Computed values

Compound	Space group	Method	Result
Ca₂Mg₅P₃N₂	I4/mmm, tetragonal	r2SCAN	imaginary part of the dielectric constant due to interband transitions at 0.5 eV 18; imaginary part of the dielectric constant due to interband transitions at 0.75 eV 9.5; imaginary part of the dielectric constant due to interband transitions at 1 eV 6.3; imaginary part of the dielectric constant due to interband transitions at 1.25 eV 3.6; imaginary part of the dielectric constant due to interband transitions at 1.5 eV 2.3; imaginary part of the dielectric constant due to interband transitions at 2 eV 0.51
Am₄OBr₆	P6₃mc, hexagonal	r²SCAN+rVV10	calculated energy band gap 0.69 eV